Simulation summary

Calculations on tin incorporated on the sulfur sublattice in ordered GeSe$_{0.25}$S$_{0.75}$ (P$\bar{1}$, no. 2) (alloy with ordered site occupancy, 2i crystallographic site with 3 adjacent germanium atoms, 2.43 Å away on average) with r2SCAN+rVV10 (remark: this charge state isn't settled) yield a shortest Sn–Ge bond length, q = +3 of 2.70 Å, a Sn displacement from the ideal lattice site, charge state +3 of 1.72 Å, a shortest Sn–Ge bond length, q = +1 of 2.68 Å, a Sn displacement from the ideal lattice site, charge state +1 of 0.09 Å, a shortest Sn–Ge bond length, q = 0 of 2.66 Å and a Sn displacement from the ideal lattice site, charge state 0 of 0.09 Å.